Computed values

Within DD-r2SCAN, a H interstitial defect (H<sub>i</sub>) in β-trisilicon tetranitride in P6<sub>3</sub>/m (net spin 0 μB at charge +1 and 1 μB at charge 0, in a metastable form at charge +1) (remark: one charge is never the lowest (negative U)) is found to have a ΔQ in the one-dimensional configuration coordinate diagram (+1/0) of 1.90 amu^½ Å and a maximum ionic displacement between the +1 and 0 charge states of 1.18 angstrom.
Lu on Hf's site in monoclinic HfO2 in P21/c (net spin 1 μB at charge 0 and 0 μB at charge -1) was studied in DD-r2SCAN (remark: the same atoms are lower as another defect), where its ΔQ in the one-dimensional configuration coordinate diagram (0/-1) equals 3.29 amu^½ Å and its maximum ionic displacement between the 0 and -1 charge states equals 0.16 angstrom.
P on Si's site next to interstitial H in 4H-SiC in P63mc (on the quasi-cubic site of Si, net spin 0 μB at charge +2 and 1 μB at charge +1, in a metastable form at charge +1) was studied in HISS (remark: one charge is never the lowest (negative U); it has rearranged away from the named sites; the pair isn't bound at some charges), where its ΔQ in the one-dimensional configuration coordinate diagram (+2/+1) equals 3.00 amu^½ Å and its maximum ionic displacement between the +2 and +1 charge states equals 0.85 angstrom.
Within DD-r2SCAN, a substitutional Hg impurity at the Si site (Hg<sub>Si</sub>) in α-quartz silicon dioxide (net spin 0 μB at charge 0 and 1 μB at charge -1, in a metastable form at charge -1) is found to have a ΔQ in the one-dimensional configuration coordinate diagram (0/-1) of 11.29 amu^½ Å and a maximum ionic displacement between the 0 and -1 charge states of 1.31 angstrom.
Within r²SCAN, the Sb–Se complex (Sb<sub>Si</sub>–Se<sub>Si</sub>) in elemental silicon (net spin 0 μB at charge +1 and 1 μB at charge 0) (remark: it has rearranged away from the named sites; depends on the cell's size) is found to have a ΔQ in the one-dimensional configuration coordinate diagram (+1/0) of 0.90 amu^½ Å and a maximum ionic displacement between the +1 and 0 charge states of 0.09 angstrom.